r2SCAN predicts that Tl2Te3 in Pnma, #62 has an electronic permittivity of 15.49, a lowest optical vibration at Γ of -11 cm⁻¹ and a highest vibration at Γ, with the longitudinal shift of 155 cm⁻¹.
r2SCAN gives xenotime YPO4 in I41/amd, #141 an electronic permittivity of 3.12, a lowest optical vibration at Γ of 116 cm⁻¹ and a highest vibration at Γ, with the longitudinal shift of 1184 cm⁻¹.
HSE06 gives BeP2 in I41/amd an electronic permittivity of 9.71, a lowest optical vibration at Γ of 181 cm⁻¹ and a highest vibration at Γ, with the longitudinal shift of 706 cm⁻¹.
r2SCAN predicts that Ra2SrBr6 in I4/mmm, #139 has an electronic permittivity of 3.07.
r2SCAN gives ThTiO4 in P21/c, #14 an electronic permittivity of 5.29, a lowest optical vibration at Γ of 54 cm⁻¹, a highest vibration at Γ, with the longitudinal shift of 812 cm⁻¹ and a mean frequency of the polar vibrations of 175 cm⁻¹.
r2SCAN gives LiCaScN2 in P3m1, #156 an electronic permittivity of 5.53.
As measured, MoS2 (2H, P63/mmc) has an electronic permittivity of 6.25 (single crystal, along c, 298 K, infrared reflectance). r2SCAN gives 3R-MoS2 an electronic permittivity of 11.85.
r2SCAN predicts that CsNaS in P4/nmm, #129 has an electronic permittivity of 3.60.
r2SCAN gives Ca2PdTiO6 in P21/m an electronic permittivity of 8.70, a lowest optical vibration at Γ of 56 cm⁻¹, a highest vibration at Γ, with the longitudinal shift of 787 cm⁻¹ and a mean frequency of the polar vibrations of 64 cm⁻¹.
r2SCAN gives NH4NaI2 in F-43m an electronic permittivity of 3.36.
r2SCAN gives TlAgTe in Pnma, #62 an electronic permittivity of 14.74, a lowest optical vibration at Γ of 22 cm⁻¹, a highest vibration at Γ, with the longitudinal shift of 128 cm⁻¹ and a mean frequency of the polar vibrations of 42 cm⁻¹.
r2SCAN predicts that CsBiF6 in R-3, #148 has an electronic permittivity of 2.22, a lowest optical vibration at Γ of 65 cm⁻¹ and a highest vibration at Γ, with the longitudinal shift of 578 cm⁻¹.
r2SCAN predicts that ZnUO4 in Imma has an electronic permittivity of 5.48.
HSE06 predicts that CsAuO2 in Cmcm has an electronic permittivity of 3.16, a lowest optical vibration at Γ of 41 cm⁻¹ and a highest vibration at Γ, with the longitudinal shift of 681 cm⁻¹.
r2SCAN predicts that Na5CuO2Te in P4/mmm has an electronic permittivity of 3.60, a lowest optical vibration of 96 cm⁻¹, a highest vibration at Γ, with the longitudinal shift of 701 cm⁻¹ and a frequency of Na in step with its own copies of 181 cm⁻¹.
HSE06+D3 gives AsTeI in R3m an electronic permittivity of 14.63, a lowest optical vibration at Γ of 78 cm⁻¹ and a highest vibration at Γ, with the longitudinal shift of 239 cm⁻¹.